Computed values

CH₃CHCH₂ surface species on an Al₃Ti(110) slab with aluminum termination
functional: rev-vdW-DF2
ΔZPVE on adsorption: -0.01 eV
net Bader charge of the adsorbate: -1.43 e
adsorption-induced work function change at a coverage of one adsorbate per 1.4 nm²: -0.02 eV
maximum harmonic vibrational wavenumber of the adsorbate: 2976 1/cm

HCHO/Mo(110)
functional: rev-vdW-DF2
ΔZPVE on adsorption: 0.04 eV
net Bader charge of the adsorbate: -0.99 e
adsorption-induced work function change at a coverage of one adsorbate per 1.12 nm²: -0.18 eV
maximum harmonic vibrational wavenumber of the adsorbate: 2937 1/cm

CH₃/C49-TiSi₂(021) (Si-terminated, a < c < b)
functional: rev-vdW-DF2
ΔZPVE on adsorption: 0.15 eV
net Bader charge of the adsorbate: -0.67 e
adsorption-induced work function change at a coverage of one adsorbate per 1.36 nm²: -0.25 eV
maximum harmonic vibrational wavenumber of the adsorbate: 3028 1/cm

Ni(Me-amd)2 adsorbed on Si-terminated NiSi2(111), Me-amd: N,N'-dimethylacetamidinate
functional: rev-vdW-DF2
ΔZPVE on adsorption: 0.08 eV
net Bader charge of the adsorbate: -1.17 e
adsorption-induced work function change at a coverage of one adsorbate per 1.54 nm²: -1.39 eV
maximum harmonic vibrational wavenumber of the adsorbate: 3057 1/cm

SiF4 adsorbed on Co/Si-terminated CoSi2(110)
functional: rev-vdW-DF2
ΔZPVE on adsorption: 0.02 eV
net Bader charge of the adsorbate: -0.06 e
adsorption-induced work function change at a coverage of one adsorbate per 1.21 nm²: -0.05 eV
maximum harmonic vibrational wavenumber of the adsorbate: 983 1/cm

NO adsorbed on Si-terminated TaSi2(10-12)
functional: rev-vdW-DF2
remark: the surface itself rearranges
ΔZPVE on adsorption: 0.05 eV
net Bader charge of the adsorbate: -1.74 e
adsorption-induced work function change at a coverage of one adsorbate per 1.53 nm²: 0.05 eV
maximum harmonic vibrational wavenumber of the adsorbate: 893 1/cm

CH3I adsorbed on Al-terminated θ-CuAl2(001)
functional: rev-vdW-DF2
ΔZPVE on adsorption: 0 eV
net Bader charge of the adsorbate: -0.13 e
adsorption-induced work function change at a coverage of one adsorbate per 1.46 nm²: -0.38 eV
maximum harmonic vibrational wavenumber of the adsorbate: 3111 1/cm

Rh(C2H4)2Cp adsorbed on Al/Rh-terminated RhAl(110)
functional: rev-vdW-DF2
ΔZPVE on adsorption: 0 eV
net Bader charge of the adsorbate: 0.12 e
adsorption-induced work function change at a coverage of one adsorbate per 1.77 nm²: -0.80 eV
maximum harmonic vibrational wavenumber of the adsorbate: 3151 1/cm

SiCl₂/Ir(111)
functional: rev-vdW-DF2
ΔZPVE on adsorption: 0.05 eV
net Bader charge of the adsorbate: 0.72 e
adsorption-induced work function change at a coverage of one adsorbate per 1.03 nm²: -0.14 eV
maximum harmonic vibrational wavenumber of the adsorbate: 577 1/cm

CH₃CH(CH₃)CH(CH₃)CH₃/Ru(101̄5)
functional: rev-vdW-DF2
ΔZPVE on adsorption: -0.05 eV
net Bader charge of the adsorbate: 0.00 e
adsorption-induced work function change at a coverage of one adsorbate per 1.35 nm²: -0.65 eV
maximum harmonic vibrational wavenumber of the adsorbate: 3012 1/cm

ring fragment cyclo[C(CH₂CH₃)CH₂CH₂CH₂CH] adsorbed on the Al-terminated RuAl(100) facet
functional: rev-vdW-DF2
ΔZPVE on adsorption: -0.07 eV
net Bader charge of the adsorbate: -1.52 e
adsorption-induced work function change at a coverage of one adsorbate per 1.07 nm²: 0.31 eV
maximum harmonic vibrational wavenumber of the adsorbate: 3000 1/cm

cyclo[CH2CH2CH2CH2CH2CH2CH2CH2] adsorbed on Rh(111)
functional: rev-vdW-DF2
ΔZPVE on adsorption: -0.08 eV
net Bader charge of the adsorbate: 0.04 e
adsorption-induced work function change at a coverage of one adsorbate per 1.01 nm²: -0.85 eV
maximum harmonic vibrational wavenumber of the adsorbate: 2974 1/cm

CH3C(CH2)CCH adsorbed on Ru/Si-terminated CsCl-type RuSi(110)
functional: rev-vdW-DF2
ΔZPVE on adsorption: 0.08 eV
net Bader charge of the adsorbate: -1.56 e
adsorption-induced work function change at a coverage of one adsorbate per 0.97 nm²: -0.76 eV
maximum harmonic vibrational wavenumber of the adsorbate: 3088 1/cm

SiCl₂(CH₃)₂/Cu(111)
functional: rev-vdW-DF2
ΔZPVE on adsorption: 0 eV
net Bader charge of the adsorbate: -0.03 e
adsorption-induced work function change at a coverage of one adsorbate per 0.9 nm²: -0.19 eV
maximum harmonic vibrational wavenumber of the adsorbate: 3033 1/cm

CoCp(CO)2 adsorbed on Co(0001)
functional: rev-vdW-DF2
ΔZPVE on adsorption: -0.05 eV
net Bader charge of the adsorbate: -0.96 e
adsorption-induced work function change at a coverage of one adsorbate per 1.33 nm²: -0.64 eV
maximum harmonic vibrational wavenumber of the adsorbate: 3160 1/cm

HCl adsorbed on an aluminum-terminated γ-TiAl(110) slab
functional: rev-vdW-DF2
ΔZPVE on adsorption: 0.01 eV
net Bader charge of the adsorbate: -0.13 e
adsorption-induced work function change at a coverage of one adsorbate per 1.37 nm²: 0.29 eV
maximum harmonic vibrational wavenumber of the adsorbate: 2370 1/cm

SiHCl₃(ads) on CoSi(100) with Co/Si termination
functional: rev-vdW-DF2
remark: a pose with a barely broken bond is lower; some starts fell apart, so it may be short-lived
ΔZPVE on adsorption: -0.01 eV
net Bader charge of the adsorbate: -0.56 e
adsorption-induced work function change at a coverage of one adsorbate per 1.17 nm²: 0.49 eV
maximum harmonic vibrational wavenumber of the adsorbate: 2175 1/cm

CH₃CCN(CH₃)CH₃(ads) on NiAl(110) with Al/Ni termination
functional: rev-vdW-DF2
ΔZPVE on adsorption: 0.03 eV
net Bader charge of the adsorbate: -1.35 e
adsorption-induced work function change at a coverage of one adsorbate per 0.94 nm²: -1.08 eV
maximum harmonic vibrational wavenumber of the adsorbate: 3015 1/cm

SiI₃N(CH₃)₂ surface species on a Mo₃Si(110) slab with silicon termination
functional: rev-vdW-DF2
remark: an adsorbate has partly split
ΔZPVE on adsorption: 0.01 eV
net Bader charge of the adsorbate: -0.84 e
adsorption-induced work function change at a coverage of one adsorbate per 1.35 nm²: 0.00 eV
maximum harmonic vibrational wavenumber of the adsorbate: 3069 1/cm

SiH₃Cl surface species on a NbSi₂(101̄2) slab with silicon termination
functional: rev-vdW-DF2
remark: some starts fell apart, so it may be short-lived
ΔZPVE on adsorption: -0.02 eV
net Bader charge of the adsorbate: -0.58 e
adsorption-induced work function change at a coverage of one adsorbate per 1.53 nm²: 0.06 eV
maximum harmonic vibrational wavenumber of the adsorbate: 2128 1/cm

CH₃Cl adsorbate on a Sc/Si-terminated ScSi(010) slab (bulk axes c < a < b)
functional: rev-vdW-DF2
remark: the program warned about an electronic state
ΔZPVE on adsorption: 0.02 eV
net Bader charge of the adsorbate: -0.11 e
adsorption-induced work function change at a coverage of one adsorbate per 1.16 nm²: -0.33 eV
maximum harmonic vibrational wavenumber of the adsorbate: 3079 1/cm

CH3CH2CH2CH3 adsorbed on Si-terminated ZrSi2(021) (axes c < a < b)
functional: rev-vdW-DF2
ΔZPVE on adsorption: 0 eV
net Bader charge of the adsorbate: -0.07 e
adsorption-induced work function change at a coverage of one adsorbate per 0.92 nm²: -0.15 eV
maximum harmonic vibrational wavenumber of the adsorbate: 2996 1/cm

CH₃CCH adsorbed on the (110) facet of tetragonal-phase MoSi₂ terminated by molybdenum and silicon
functional: rev-vdW-DF2
ΔZPVE on adsorption: 0.08 eV
net Bader charge of the adsorbate: -1.62 e
adsorption-induced work function change at a coverage of one adsorbate per 1.25 nm²: -0.21 eV
maximum harmonic vibrational wavenumber of the adsorbate: 2998 1/cm

Al(CH3CH(CH2)CH3)I2 adsorbed on Al/Sc-terminated Al3Sc(111)
functional: rev-vdW-DF2
remark: some starts fell apart, so it may be short-lived
ΔZPVE on adsorption: -0.01 eV
net Bader charge of the adsorbate: -0.90 e
adsorption-induced work function change at a coverage of one adsorbate per 1.16 nm²: -0.10 eV
maximum harmonic vibrational wavenumber of the adsorbate: 3003 1/cm